Task: estimate the rigid-ion Morse (force field) result for orthorhombic BaSrZr₂O₆ [Amm2] (+2.4% biaxial strain parallel to (001)) (remark: doubtful).
Answer: energy relative to the unstrained cell 16.59 meV/atom and mean in-plane stress, positive in tension 7.294 GPa

Task: estimate the DFT (PBEsol) result for orthorhombic BST50 (BaSrTi₂O₆) [Pmm2] (+1.5% axial strain in the [100] direction).
Answer: energy relative to the unstrained cell 2.002 meV/atom and uniaxial stress, positive in tension 3.579 GPa

Q: What does SevenNet-l3i5 (machine-learned potential) give for CoAu2CuSn4 [P2/m] (+1.5% uniaxial strain along [001])?
A: The energy relative to the unstrained cell is 0.717 meV/atom and the uniaxial stress, positive in tension is 0.737 GPa.

Task: estimate the MACE-MPA-0 (machine-learned potential) result for cubic TmYAg₂ [Fm-3m] (under biaxial strain of +1.5% in the (111) plane, other dimensions fixed).
Answer: energy relative to the unstrained cell 4.848 meV/atom and mean in-plane stress, positive in tension 2.108 GPa

Q: What does WC give for monoclinic InGaAl₂AsP₂Sb [Pm] ([001], [010] shear strain component = +2.25%)?
A: The energy relative to the unstrained cell is 1.081 meV/atom and the shear stress is 0.625 GPa.

Q: What does DFT (PBEsol) give for Sc4AlN5 [R-3m] (+1.2% biaxial strain in the (0001) plane)?
A: The energy relative to the unstrained cell is 4.678 meV/atom and the mean in-plane stress, positive in tension is 5.929 GPa.

Q: What does DFT (PBE) give for Cs6CdZnBr10 [I-42m] (+3% biaxial strain in the (001) plane)?
A: The energy relative to the unstrained cell is 2.049 meV/atom and the mean in-plane stress, positive in tension is 0.280 GPa.

Task: estimate the DFT (PBEsol) result for SrTiO3 [P4/mbm] (+0.8% biaxial strain in the (110) plane).
Answer: energy relative to the unstrained cell 1.626 meV/atom and mean in-plane stress, positive in tension 2.996 GPa

Q: What does DFT (PBE) give for layered hexagonal aluminum nitride (+0.75% biaxial strain parallel to (10-10))?
A: The energy relative to the unstrained cell is 1.049 meV/atom and the mean in-plane stress, positive in tension is 2.243 GPa.

Q: What does MACE-MPA-0 (machine-learned potential) give for tetragonal TiNbO₄ [I-4m2] (-0.75% axial strain in the [100] direction)?
A: The energy relative to the unstrained cell is 0.217 meV/atom and the uniaxial stress, positive in tension is -0.689 GPa.

Q: What does r2SCAN+D3(BJ) give for cadmium telluride (CdTe) (+1.5% biaxial strain parallel to (001))?
A: The energy relative to the unstrained cell is 1.837 meV/atom and the mean in-plane stress, positive in tension is 0.571 GPa.

Q: What does DFT (PBEsol) give for orthorhombic AgInBi [Imm2] (-1% axial strain in the [010] direction) (remark: doubtful)?
A: The energy relative to the unstrained cell is 0.345 meV/atom.